Simulation summary

[a mean-field microkinetic model on rev-vdW-DF2 (worse than guessing on published processes)] thermal ALD of Rh on Rh(111) from RhCp(CO)2, then O2, then H2, doses: 10 Pa for 2 s then 100 Pa for 10 s then 100 Pa for 10 s, with 5 s purges (remark: this model missed its lab check; the model has no sink for the precursor's carbon, so any that stays limits growth; the precursor may go on decomposing, so the real window may end far lower; the film may be impure): lowest temperature of the ALD window (scanned from 50 to 400 °C) = 100 °C
[a mean-field microkinetic model on rev-vdW-DF2 (worse than guessing on published processes)] thermal ALD of Ru on Ru(0001) from Ru(CH2CHCHCH2)(PhEt), then HCOOH, doses: 10 Pa for 2 s then 100 Pa for 10 s, with 5 s purges, PhEt: ethylbenzene (remark: this model missed its lab check; the precursor already loosens a ligand as it lands; the model has no sink for the precursor's carbon, so any that stays limits growth; rests on which adsorbates are assumed to crowd each other; the precursor may go on decomposing, so the real window may end far lower; the film may be impure): lowest temperature of the ALD window (scanned from 50 to 400 °C) = 400 °C
[a mean-field microkinetic model on r2SCAN+rVV10//rev-vdW-DF2 (worse than guessing on published processes)] thermal (plasma-free) ALD of Ir on Ir(111), Ir(CH₂CHCH₂)₃ + N₂H₄ chemistry, doses: 10 Pa for 2 s then 100 Pa for 10 s, with 5 s purges (remark: this model missed its lab check; the precursor already loosens a ligand as it lands; the model has no sink for the precursor's carbon, so any that stays limits growth): lowest temperature of the ALD window (scanned from 50 to 400 °C) = 250 °C
[a mean-field microkinetic model on optB88-vdW//rev-vdW-DF2 (worse than guessing on published processes)] thermal ALD of RhAl on Al/Rh-terminated RhAl(110) from RhCp(CO)2, then AlI3, then H2, doses: 10 Pa for 2 s then 100 Pa for 10 s then 100 Pa for 10 s, with 5 s purges (remark: this model missed its lab check; the model has no sink for the precursor's carbon, so any that stays limits growth): lowest temperature of the ALD window (scanned from 50 to 400 °C) = 200 °C
[a mean-field microkinetic model on RPBE//rev-vdW-DF2 (worse than guessing on published processes)] thermal (plasma-free) ALD of Mo on Mo(110), MoOCl₃ + H₂ chemistry, doses: 10 Pa for 2 s then 100 Pa for 10 s, with 5 s purges (remark: this model missed its lab check; saturation is unsure, as dense layers rebuild the surface): lowest temperature of the ALD window (scanned from 50 to 400 °C) = 300 °C, highest temperature of the ALD window (scanned from 50 to 400 °C) = 300 °C
[a mean-field microkinetic model on rev-vdW-DF2 (worse than guessing on published processes)] thermal ALD of TaSi2 on Si-terminated TaSi2(10-12) from Ta(CH3)3Cl2, then SiH2Cl2, doses: 10 Pa for 2 s then 100 Pa for 10 s, with 5 s purges (remark: this model missed its lab check; the model has no sink for the precursor's carbon, so any that stays limits growth; some by-products' volatility is assumed; whether it grows is reversed if a metal atom can join or leave the film with one halogen; saturation is unsure, as dense layers rebuild the surface; the precursor may go on decomposing, so the real window may end far lower; the film may be impure): lowest temperature of the ALD window (scanned from 50 to 400 °C) = 375 °C
[a mean-field microkinetic model on r2SCAN+rVV10//rev-vdW-DF2 (worse than guessing on published processes)] thermal ALD of CoSi2 on Si-terminated CoSi2(111) from Co(tmeda)Cl2, then SiH4, then H2, doses: 10 Pa for 2 s then 100 Pa for 10 s then 100 Pa for 10 s, with 5 s purges, tmeda: tetramethylethylenediamine (remark: this model missed its lab check; growth from the precursor alone may be false; the precursor already loosens a ligand as it lands; the model has no sink for the precursor's carbon, so any that stays limits growth; some by-products' volatility is assumed; saturation is unsure, as dense layers rebuild the surface; a dose's limit may be the assumed depth at some temperatures): lowest temperature of the ALD window (scanned from 50 to 400 °C) = 150 °C
[a mean-field microkinetic model on rev-vdW-DF2 (worse than guessing on published processes)] thermal atomic layer deposition of MoSi₂ from MoI₄ followed by SiH₃N(CH₃)₂ on the Si-terminated (112) surface of tetragonal MoSi₂, doses: 10 Pa for 2 s then 100 Pa for 10 s, with 5 s purges (remark: this model missed its lab check; growth from the precursor alone may be false; some by-products' volatility is assumed; saturation is unsure, as dense layers rebuild the surface; rests on which adsorbates are assumed to crowd each other; the precursor may go on decomposing, so the real window may end far lower; the film may be impure; a dose's limit may be the assumed depth at some temperatures): lowest temperature of the ALD window (scanned from 50 to 400 °C) = 175 °C, highest temperature of the ALD window (scanned from 50 to 400 °C) = 350 °C